{"formula": "[Sn(C2H7NO)(OH)(H2O)]⁺ dissolved in water", "case": "seesaw, singlet, ligand bound by 1 alcohol OH and 1 amine N, protonated at coordinated alcohol O; ligand, in any protonation state: ethanolamine", "xc": "B3LYP-D4/C-PCM with 12 explicit outer waters", "mean Sn–N_amine distance [Å]": 2.344, "mean bond length from Sn to the ligand's alcohol OH [Å]": 2.434, "average Sn–OH bond length [Å]": 2.115, "mean Sn–O(water) bond distance [Å]": 2.603, "number of H-bonds donated by the solute to the outer waters": 6, "number of HOH···solute hydrogen bonds from the outer waters": 3}